DFT results

low-density amorphous InGaZnO₄ (5.24 g/cm³), Zn atom (bonded to 4 O at 1.90 to 2.05 Å), sample 1, generated by quenching, no defect introduced by LAK on r2SCAN geometries (remark: such values missed their lab check; a learned potential made the glass) → zinc-67 quadrupolar coupling C_Q 25.8 MHz